First-principles data

K2LiCdF6 (Fm-3m, cubic) by r²SCAN → 3p orbital population per K atom (occupied states) 6.0, centre of gravity of the occupied K 3p states with respect to the Fermi energy -10.11 eV, 4d orbital population per Cd atom (occupied states) 9.7, centre of gravity of the occupied Cd 4d states with respect to the Fermi energy -5.82 eV, 2p orbital population per F atom (occupied states) 5.7, centre of gravity of the occupied F 2p states with respect to the Fermi energy -1.70 eV
YPdPtAu (Pmmm, orthorhombic) by r²SCAN → 400–700 nm absorption cross section per volume of a sphere in water in the small-particle limit 11 μm²/μm³, 700–1350 nm absorption cross section per volume of a sphere in water in the small-particle limit 2.8 μm²/μm³
beta-MoB by r²SCAN → interband imaginary permittivity ε″ at 3 eV 12, interband imaginary permittivity ε″ at 5 eV 19
K2Mo3As4O20 (C2/c) by r²SCAN → electric field gradient (EFG) V_zz at potassium nuclei 2.01 ×10²¹ V/m², η of the EFG at K 0.22, K NQCC (absolute value) 2.93 MHz, highest nuclear quadrupole resonance frequency of potassium 1.48 MHz
AgNb2F12 (P-1, triclinic) by HSE06 → calculated minimum direct band gap 3.26 eV
Ca5TaN4F2 (Amm2, orthorhombic) by r²SCAN → B_0 72 GPa
Al2SnBr8 (C2/m, monoclinic) by r2SCAN+rVV10 → calculated smallest direct gap including spin–orbit coupling (SOC) 3.53 eV
scheelite-type CaSeO4 by r²SCAN → VB1–VB2 splitting 0.00 eV